Bi3Sb2Te2 (space group C2/m, monoclinic)
functional: PET-MAD-S 1.6 (machine-learned potential)
shear modulus (Hill average): 11.67 GPa
Young's modulus (Hill average): 30.63 GPa
Poisson's ratio (Hill average): 0.312
longitudinal speed of sound in a polycrystal: 2.391 km/s
transverse speed of sound in a polycrystal: 1.249 km/s
elastic Debye temperature: 126.3 K